First-principles data

body-centered tetragonal In by LDA -> N(E) within ~0.2 eV of E_F 0.457 states/eV per atom, average band velocity magnitude at E_F 14.63 10⁵ m/s, elastic stiffness c11 52.57 GPa, elastic stiffness c12 45.07 GPa, elastic stiffness c13 46.67 GPa, elastic stiffness c33 55.20 GPa; vs expt.: C11 44.5 GPa (single crystal, 293 K), C12 39.5 GPa (single crystal, 293 K), C13 40.5 GPa (single crystal, 293 K), C33 44.4 GPa (single crystal, 293 K)
tetragonal AuMgNa4 (space group I422, #97) by PW91 -> N(E) within ~0.2 eV of E_F 0.399 states/eV per atom
rhombohedral N2Zr3 (space group R-3c, #167) by r2SCAN+rVV10 -> N(E) within ~0.2 eV of E_F 0.390 states/eV per atom
MnP-type CrP (space group Pnma, #62), -1.5% biaxial strain parallel to (100) by PBE -> N(E) within ~0.2 eV of E_F 0.825 states/eV per atom, strain energy 6.417 meV atom⁻¹, mean in-plane stress σ_∥ (positive = tensile) -5.739 GPa
orthorhombic AlCo (space group Pnma, #62) by LDA -> N(E) within ~0.2 eV of E_F 0.971 states/eV per atom, near-E_F spin polarization -21.59 %, largest on-site spin moment 0.310 Bohr magnetons
IrMoO5 (space group Amm2), -2.4% biaxial strain in the (001) plane, other dimensions held by LAK -> N(E) within ~0.2 eV of E_F 0.222 states/eV per atom
tetragonal InLi3 (space group I4/mmm, #139) by PBE -> N(E) within ~0.2 eV of E_F 0.381 states/eV per atom, average band velocity magnitude at E_F 6.995 10⁵ m/s, elastic stiffness c11 24.86 GPa, elastic stiffness c12 24.87 GPa, elastic stiffness c13 22.56 GPa, elastic stiffness c33 27.20 GPa
NiFe (space group R-3m), +1.5% biaxial strain in the (0001) plane, other dimensions held by PBE -> N(E) within ~0.2 eV of E_F 0.983 states/eV per atom, average band velocity magnitude at E_F 3.284 10⁵ m/s, near-E_F spin polarization -65.98 %, largest on-site spin moment 2.621 Bohr magnetons, mean in-plane stress σ_∥ (positive = tensile) 5.791 GPa; vs expt.: unstrained Fe0.5Ni0.5 (alloy, Fm-3m): ordered moment 2.54 μB (single crystal, for Fe, 300 K, disordered, neutron scattering)
orthorhombic Co3Fe4Ni (space group Cmmm, #65), -1% biaxial strain parallel to (001) by WC -> N(E) within ~0.2 eV of E_F 1.020 states/eV per atom, near-E_F spin polarization -71.35 %, largest on-site spin moment 2.674 Bohr magnetons
tetragonal TaW7 (space group P-4m2, #115) by PBEsol (remark: doubtful) -> N(E) within ~0.2 eV of E_F 0.440 states/eV per atom
layered perovskite Sr2MoO4 (space group I4/mmm), -2.4% uniaxial strain along [110] by WC -> N(E) within ~0.2 eV of E_F 0.332 states/eV per atom
monoclinic CoHfIr2Si4 (space group Pm, #6), +1.5% biaxial strain parallel to (001) by PBEsol -> N(E) within ~0.2 eV of E_F 0.357 states/eV per atom, strain energy 6.218 meV atom⁻¹, mean in-plane stress σ_∥ (positive = tensile) 4.422 GPa